Computed values

- clean InAs(110), band of the antisymmetric C-H stretch of CH3 bonded to Si (6 modes per cell) at the reacting site after the step SiMe3(NMe2) → SiMe3* + NMe2*, 1.6 nm² cell: r2SCAN+rVV10 (remark: the product may have lower forms) harmonic wavenumber of the lowest mode in the band 3067 cm-1, harmonic wavenumber of the highest mode in the band 3108 cm-1, band position in the harmonic approximation with the electric vector perpendicular to the surface 3080 cm-1, band position (harmonic, electric vector parallel to the surface) 3088 cm-1
- dissociation of adsorbed AlH(CH2CHCH2) into Al(CH2CHCH2)* and H* on Al-terminated Ni2Al3(10-11): rev-vdW-DF2 (remark: this method puts whole depositions too far uphill) reaction energy for separately adsorbed reactants and products 0.13 eV
- surface reaction CpAl(CH3CH(CH2)CH3)2(ads) → CpAl(CH3CH(CH2)CH3)(ads) + CH3CH(CH2)CH3(ads) on Al/Rh-terminated RhAl(110): harmonic transition-state theory on RPBE//rev-vdW-DF2 (remark: an adsorbate's ring lies on the surface, and has nearly left its metal) log10 of the forward rate constant in s⁻¹ at 200 °C 8.1, log10 of the forward rate constant in s⁻¹ at 300 °C 8.8, log10 of the forward rate constant in s⁻¹ at 400 °C 9.3, log10 of the reverse rate coefficient in s⁻¹ per surface site at 300 °C, for unit coverages of the reacting species 5.0
- α-cristobalite SiO2(101) at 4.9 NH2/nm², etch step (*O)SiF3 + HCl(g) → *OH + SiClF3(g) (HCl breaking the last Si-O back bond; once the site has reacted with 2 HF), 1.63 nm² cell: HSE06-D3(BJ)//r2SCAN+rVV10 with a CCSD(T) cluster correction (remark: r2SCAN+rVV10 missed its lab check on barriers; a higher saddle may lie on the way; a proton is already shared or passed in the adsorbed state; the surface is metastable, as it has a lower form) ΔE‡ relative to the adsorbed reactants 1.93 eV